Compound, Symmetry, Case, Theory, Remark, Result
F-terminated m-HfO2(-111) (18.3 F nm⁻²), -, "surface F atom (bonded to Hf; 0.5 Å below the adsorbate-free surface's top heavy atom) beside intact adsorbed XeF2, areal coverage of 0.76 per square nanometer", HSE06 ΔSCF on r2SCAN+rVV10 geometries, "its lab check passed, but had no case like this; the surface is metastable, as it has a lower form; a bond of the surface opens", BE(F 1s) relative to E_vac of the surface prior to adsorption (single-line experimental calibration) 691.15 eV
elementary step Si3H8* → SiH3SiH2* + SiH3* on CoSi(100) (Co/Si termination) precovered with 1.9 Cp per nm², -, simulation cell of 1.56 nm² in the surface plane, rev-vdW-DF2, not checked against measurements; an adsorbate has partly split; an adsorbed state may be short-lived; it may split as it lands, "energy change of the surface reaction, each species adsorbed on its own -0.77 eV"
aluminum nitride, -, "complex formed by a vacancy on the aluminum sublattice and nitrogen-site sulfur, charge -1, spin 1/2, about C1 symmetry, nucleus: Al with 4 N at 1.87 to 1.89 Å, 1.87 Å from the atom with the most spin", DD-PBE0 on HSE06 geometries, -, ²⁷Al nuclear quadrupole coupling constant (NQCC) 3.13 MHz; spin-up minus spin-down electron count in the atom's Voronoi cell -0.001 electrons
4H-SiC, P63mc, "Ga on Si's site next to vanadium (V, which isn't a vacancy) on Si's site, on the hexagonal site of Si and the quasi-cubic site of Si, net spin 1 μB at charge -1 and 2 μB at charge -2", hybrid DFT (HSE06), the pair isn't bound at some charges; such values missed their lab check, emission bandwidth at 0 K for hole capture by a center of charge -2 0.43 eV
amorphous indium gallium zinc oxide with an atomic ratio of In:Ga:Zn = 2:3:1, -, "O atom (bonded to 1 In and 3 Ga; 4.00 Å from the defect) at an O vacancy (charge +2; the missing O was bonded to 2 In and 2 Ga; nearest metals Ga at 2.2 Å, In at 2.4 Å, In at 2.5 Å, Ga at 3.0 Å and Ga at 3.3 Å)", HSE06 on r2SCAN geometries, such values missed their lab check; a learned potential made the glass, ¹⁷O NMR quadrupolar coupling parameter C_Q 2.89 MHz
elementary step Hf(NH)F2* + H* → Hf(NH)F* + HF* on Hf/N-terminated HfN(100), -, -, harmonic transition-state theory on optB88-vdW//rev-vdW-DF2, the same calculation in rev-vdW-DF2 missed its lab check on barriers; freeing the products takes more than this barrier; a lower minimum lies just before the saddle; a reactant or product has no intact minimum, "common logarithm of the rate constant of the forward reaction in s⁻¹ per site, at 200 °C and unit coverages -17.7; common logarithm of the rate constant of the forward reaction in s⁻¹ per site, at 300 °C and unit coverages -12.3; common logarithm of the rate constant of the forward reaction in s⁻¹ per site, at 400 °C and unit coverages -8.5"
bixbyite indium oxide, Ia-3, "fluorine in an interstitial position, N↑ − N↓ equivalent to 1 μB at q = 0 and 0 μB at q = -1", HISS, "one vibration describes it poorly; from an extrapolated curve; such barriers missed their lab check, and real ones can be far lower", "nonradiative electron capture barrier in the Marcus approximation, charge state 0 before capture 0.02 eV"
Ge(111) covered by 1 ML Br (one per top Ge atom), -, "etch step (*Ge)3GeBr + NH3(g) → (*Ge)3Ge(NH2) + HBr(g) (NH3 replacing Br), lateral cell area of 1.25 nm²", r2SCAN+rVV10, -, ΔZPE of adsorption before reaction 0.04 eV
amorphous gallium-zinc oxide (1:5 Ga:Zn), -, "Ga atom (bonded to 4 O; 3.69 Å from the defect) at an O vacancy (charge 0; the missing O was bonded to 1 Ga and 3 Zn; nearest metals Ga at 1.6 Å, Zn at 1.7 Å, Zn at 2.6 Å, Zn at 2.8 Å and Ga at 3.2 Å)", LAK on r2SCAN geometries, such values missed their lab check; a learned potential made the glass, ⁷¹Ga C_Q -12.6 MHz
fluorosilicate glass (SiOF) with 7% F (modelled as Si36F8O68), -, "reaction Si-F + H2S → Si-SH + HF of one molecule with one Si-F bond, at one 1.58 Å bond picked as typical, with the attacked Si bonded to F at 1.58, O at 1.60, O at 1.60 and O at 1.62 Å, and the leaving F to 1 Si, with the molecule beside it, before it reacts", r2SCAN+rVV10, the glass is a bond-switching model, internuclear distance r between the attacked silicon and the leaving fluorine 1.58 Å; internuclear distance r between the attacked silicon and the sulfur of the attacking molecule 5.29 Å; distance between the attacking molecule's sulfur and the transferring hydrogen 1.34 Å; F···H distance (leaving atom to transferred atom) 5.30 Å
amorphous In-Ga-Zn oxide (In:Ga:Zn = 5:1:6), -, "Zn atom (bonded to 3 O; to 4 O without the defect; 1.68 Å from the defect) at an O vacancy (charge 0; the missing O was bonded to 2 In and 2 Zn; nearest metals In at 1.7 Å, Zn at 1.7 Å, In at 2.4 Å, Zn at 2.7 Å and Zn at 3.1 Å)", DFT (r2SCAN), not checked against measurements; a learned potential made the glass; with the core hole its sign may differ, "initial-state chemical shift of the Zn 1s binding energy from its mean in the defect-free film 0.69 eV; initial-state contribution to the Zn 1s binding energy shift, referenced to the same atom with no defect present 0.75 eV"
"initially bare Nb(110), after adsorbing 6.5 N per nm²", -, "reaction NH3(g) → N(surface) + 3/2 H2(g), 0.92 nm² cell", r2SCAN+rVV10, "this method missed its lab check; a rebuilt layer, which a real surface needn't reach", mean energy change of the reaction on going from zero to this coverage -1.95 eV
rock salt GaN with Be on 12.5% of the cation sites and Si on 12.5% of the cation sites, -, "stress-free, one quasi-random Ga36Be6Si6N48 cell", r2SCAN+rVV10, the same calculation in HSE06 missed its lab check, theoretical VBM–CBM gap (counting any defect levels) 1.80 eV
reaction 1/3 AlH3(N(CH3)3)(g) + 1/2 [RhCl(CO)2]2(g) → Rh(s) + 1/3 AlCl3(g) + 1/3 N(CH3)3(g) + 2 CO(g) + 1/2 H2(g), -, -, optB88-vdW//rev-vdW-DF2, "this method missed its lab check, putting depositions too far uphill", ZPE-uncorrected reaction energy (electronic energies only) 0.67 eV; reaction Gibbs energy at 200 °C with all gaseous species at partial pressures of 1 bar -0.99 eV; reaction Gibbs energy at 300 °C with all gaseous species at partial pressures of 1 bar -1.30 eV; reaction Gibbs energy at 400 °C with all gaseous species at partial pressures of 1 bar -1.61 eV
bare Ru(0001), -, "ordered monolayer of the carboxylic acid C7H5F9O2 (R-COOH → RCOO* + ½ H2, R = 1H,1H,2H,2H-perfluorohexyl), 2.65 molecules per nm², 1 per cell", BEEF-vdW on rev-vdW-DF2 geometries, not checked against measurements, SAM formation energy per molecule vs the unfunctionalized surface and gas-phase precursor (negative if exothermic) -1.44 eV; substrate workfunction (WF) before SAM deposition 5.24 eV
CH3CNCH2* on Al/Cu-terminated θ-CuAl2(101), -, -, RPBE//rev-vdW-DF2, the same calculation in rev-vdW-DF2 missed its lab check, "formation energy taking CH4(g), NH3(g) and H2(g) as reference states 4.53 eV"
amorphous InGaZnO4, -, "O atom (of a hydroxyl; neighbours Ga at 1.88 Å (which has 4 O), In at 2.23 Å (6 O); H at 0.992 Å; 0.99 Å from the defect) at interstitial H (charge +1; as a hydroxyl; nearest metals Ga at 2.5 Å, Ga at 2.5 Å, In at 2.8 Å, In at 2.8 Å and Ga at 3.2 Å)", DFT (r2SCAN), such values missed their lab check; a learned potential made the glass; includes a lasting rearrangement of the glass, ¹⁷O NMR quadrupolar coupling parameter C_Q 6.53 MHz; η (EFG) 0.50
amorphous indium-zinc oxide (5:1 In:Zn), -, "In atom (bonded to 6 O; 3.83 Å from the defect) at an O vacancy (charge +2; the missing O was bonded to 3 In and 1 Zn; nearest metals Zn at 1.3 Å, In at 2.3 Å, In at 2.4 Å, In at 2.9 Å and Zn at 3.2 Å)", DFT (r2SCAN), "not checked against measurements; a learned potential made the glass; includes a lasting rearrangement of the glass; without the cell's charged background, about 0.2 eV higher per unit of positive charge; with the core hole its sign may differ", "initial-state chemical shift of the In 1s binding energy from its mean in the defect-free film 0.16 eV; initial-state contribution to the In 1s binding energy shift, referenced to the same atom with no defect present 0.06 eV"
the reaction W(CH3)* → W* + CH3* on Si-terminated tetragonal WSi2(112) precovered with 14.5 Si per nm², -, 1.24 nm² cell, RPBE//rev-vdW-DF2, this method puts whole depositions too far uphill; the surface itself rearranges; an adsorbed state may be short-lived; the search may have missed a lower arrangement of the layer, "energy change of the surface reaction, each species adsorbed on its own -1.12 eV"
fluorinated hexagonal (wurtzite) ZnO(10-10) with a surface F density of 11.9 nm⁻², -, "Cl atom (in Cl2HSi; bonded to Si; Cl-Si 2.07 Å) of reacted SiHCl3 (split into Cl2HSi (on O) and Cl (on Zn)), areal coverage of 0.75 per square nanometer", r2SCAN ΔSCF on r2SCAN+rVV10 geometries, "not checked against measurements; the surface is metastable, as it has a lower form; other products may be lower", Cl 2p3/2 XPS chemical shift referenced to the Cl atom bonded to Si in the free SiHCl3 molecule 0.38 eV; initial-state contribution to the Cl 2p3/2 core-level shift relative to Cl bonded to Si in gas-phase SiHCl3 1.66 eV; final-state relaxation contribution to the Cl 2p3/2 chemical shift from chlorine bonded to silicon in the free SiHCl3 molecule -1.28 eV
OH-terminated α-cristobalite SiO2(101) with 4.9 OH nm⁻² as single silanols, -, "reaction Zn-O-H* + ZnEt2 → Zn-O-ZnEt* + C2H6 (next cycle's ligand exchange; following O-H* + ZnMe2 → O-ZnMe* + CH4 and then O-ZnMe* + H2O → O-Zn(OH)* + CH4; the grafted Zn is bonded to one O and one OH of the surface), periodic cell with a 1.63 nm² cross section", transition-state theory on HSE06-D3(BJ)//r2SCAN+rVV10 with a ωB97M-V cluster correction, r2SCAN+rVV10 missed its lab check on barriers; a barrierless path may exist; the reference surface relaxed to a lower form, log10 of the barrier-crossing rate in s⁻¹ per vacant site from the gas phase at 100 °C and 1 Torr -7.2; log10 of the barrier-crossing rate in s⁻¹ per vacant site from the gas phase at 200 °C and 1 Torr -5.5; log10 of the barrier-crossing rate in s⁻¹ per vacant site from the gas phase at 300 °C and 1 Torr -4.4; log10 of the barrier-crossing rate in s⁻¹ per vacant site from the gas phase at 400 °C and 1 Torr -3.6; lg(k/s⁻¹) for passage over the barrier from the adsorbed state at 100 °C -3.5; lg(k/s⁻¹) for passage over the barrier from the adsorbed state at 200 °C 0.0
alpha-alumina, -, "complex formed by aluminum-site lanthanum and oxygen-site carbon, charge 0, atom: O with 1 C at 1.71 Å and 4 Al at 1.83 to 2.20 Å, 1.7 Å from the defect", HSE06 ΔSCF on r2SCAN geometries, such values missed their lab check, O 1s core-level shift (CLS) referenced to the ideal bulk crystal 0.37 eV
SiHI2 adsorbed on the N(CH3)2-precovered Si-terminated TaSi2(10-12) surface (3.9 N(CH3)2/nm²), -, simulation cell of 1.53 nm² in the surface plane, rev-vdW-DF2, "this method missed its lab check on clean surfaces; the layer rearranges into a higher form than its reference, and a lower one may exist; an adsorbed state may be short-lived", adsorption energy difference from the bare surface (positive if weaker) 1.11 eV
amorphous In-Ga-Zn oxide (In:Ga:Zn = 1:4:1), -, "O atom (bonded to 1 In and 2 Ga; 2.98 Å from the defect) at interstitial H (charge -1; as a hydroxyl; nearest metals Zn at 2.3 Å, Ga at 2.3 Å, In at 2.5 Å, Ga at 2.8 Å and Ga at 3.0 Å)", HSE06 on r2SCAN geometries, "such values missed their lab check; a learned potential made the glass; metals trap two of the electrons, and in HSE06 such forms are almost never as stable as charge +1", ¹⁷O NMR quadrupolar coupling parameter C_Q 5.11 MHz
polar orthorhombic (Pca21) HfO2 with Mg on 6.25% of the cation sites and compensating vacancies on 3.12% of the O sites, -, "(111)-oriented film at 0% epitaxial strain, biaxial, one Hf30Mg2O62 special quasirandom structure, uniform switching in which polar layers become spacers and vice versa", DFT-PBEsol, the same calculation in r2SCAN+rVV10 missed its lab check; another path to the same state is lower; real films switch at far lower fields, "intrinsic coercive field for forward switching, from the steepest slope of the energy path 14.4 MV/cm; intrinsic coercive field from max. dE/dP along the path, backward switching 10.2 MV/cm"
amorphous indium-zinc oxide (2:1 In:Zn), -, "In atom (bonded to 6 O at 2.07 to 2.42 Å), defect-free, melt-quenched sample 8", LAK on r2SCAN geometries, "such values missed their lab check, which had only other elements; a learned potential made the glass", quadrupole coupling constant C_Q of ¹¹⁵In 166 MHz
cristobalite-like germanium diselenide, I-42d, titanium in an interstitial position, r2SCAN+rVV10 with HSE06 band edges, a lower state may be missing; a charge may not be stable, zero-phonon energy for electron capture at a centre of charge +2 1.21 eV; Franck–Condon shift for electron capture at charge +2 0.15 eV; mean phonon energy of the q → q − 1 electron-capture transition with q = +2 20 meV; lower-bound Huang-Rhys factor for capture of an electron by the defect with charge +2 7.4; classical electron capture barrier for charge state +2 1.87 eV; free-to-bound emission linewidth at 300 K (electron capture in charge state +2) 0.21 eV
adsorbate-free W(110), -, "reaction Pt(MeCp)Me3 → Pt(MeCp)Me2* + Me* (dissociative adsorption), 1.13 nm² slab cell", RPBE//r2SCAN+rVV10, r2SCAN+rVV10 missed its lab check on barriers; a barrierless path may exist; a higher saddle may lie on the way; crowded by its periodic images, ETS − E(separated reactants) -0.87 eV; activation energy of the reverse reaction 1.55 eV
amorphous indium gallium zinc oxide with an atomic ratio of In:Ga:Zn = 1:1:4, -, "O atom (bonded to 2 Ga and 2 Zn; 2.59 Å from the defect) at interstitial H (charge -1; as a hydroxyl; nearest metals Ga at 2.4 Å, Ga at 2.6 Å, Ga at 2.6 Å, Zn at 2.7 Å and Zn at 2.8 Å)", DFT (r2SCAN), "such values missed their lab check; a learned potential made the glass; it may ionize in a larger cell; metals trap two of the electrons, and in HSE06 such forms are almost never as stable as charge +1; includes a lasting rearrangement of the glass", ¹⁷O NMR quadrupolar coupling parameter C_Q 4.44 MHz; η (EFG) 0.38
clean (0001) surface of β-Si3N4, -, "N atom (bonded to H, C and Si, and to Si of the surface; donating an H bond to N; N-C 1.51 Å, N-Si 2.17 Å, N-surface Si 1.74 Å) of intact adsorbed SiH2(NHtBu)2, areal coverage of 0.67 per square nanometer", HSE06 ΔSCF on r2SCAN+rVV10 geometries, "not checked against measurements; the surface is metastable, as it has a lower form; partly dissociated, with a bond stretched by over 18%; at best metastable, as a reacted form is lower", "core-level N 1s binding-energy shift (relative to N bonded to H, C and Si in gaseous SiH2(NHtBu)2) 0.33 eV"
exchange reaction Ni(CH3)Cl(g) + Al(CH3)3(g) → Ni(CH3)2(g) + Al(CH3)2Cl(g), -, -, ωB97X-D3(BJ), -, "r(Ni–Cl) of the reacting bond in the first reactant 2.12 Å; MBO of the reacting Ni–Cl bond in reactant 1 0.97; Ni partial charge in the first reactant (Hirshfeld scheme) 0.45 e; Al–C bond length (reacting bond, second reactant) 1.96 Å; Al-C Mayer BO (reacting bond, reactant 2) 1.05; q_Hirshfeld(Al) in reactant 2 0.59 e"
amorphous In-Ga-Zn oxide (In:Ga:Zn = 4:1:1), -, "In atom (bonded to 5 O; 3.44 Å from the defect) at interstitial H (charge +1; as a hydroxyl; nearest metals Zn at 2.3 Å, Ga at 2.5 Å, In at 2.6 Å, In at 3.4 Å and In at 3.4 Å)", LAK on r2SCAN geometries, "such values missed their lab check, which had only other elements; a learned potential made the glass; includes a lasting rearrangement of the glass", quadrupole coupling constant C_Q of ¹¹⁵In 242 MHz